Simulation summary

| formula | case | theory | remark | result |
|---|---|---|---|---|
| GaN (P63mc) with Cl on 1.39% of the N sites (6.1×10²⁰ cm⁻³) | periodic array of neutral dopants, at the undoped r2SCAN lattice, no spin-orbit coupling | LAK on r2SCAN geometries | the same calculation in HSE06 missed its lab check | calculated Δ(EC − EV) of the pristine host with the same density n of jellium-compensated electrons -0.021 eV; upward shift of the absorption onset energy (pristine host, same electron density, uniform neutralising background) 1.472 eV; Drude effective mass of the pure host with as many conduction electrons on a homogeneous positive background 0.459 m₀; unscreened plasma energy Ep of the undoped host with an equal conduction-electron density on a uniform positive background 1.91 eV |
| bare ruthenium (0001) substrate | band of the C-H stretch of CH3 bonded to N (the 4th highest in wavenumber of 5 such; 2 modes per cell) at the reacting site after the step Hf(NMe2)4 → Hf(NMe2)3* + NMe2*, 1.0 nm² cell | rev-vdW-DF2 | not checked against measurements; the product may have lower forms | infrared band strength per cell for out-of-plane polarisation 0.1 km/mol |